First-principles data

RPBE//rev-vdW-DF2 gives the fragmentation of adsorbed CH$_3$C(C)CH$_2$ into CH$_2$CC and CH$_3$ adspecies on Al-terminated RuAl(100) (remark: not checked against measurements) a reaction energy for separately adsorbed reactants and products of 0.25 eV.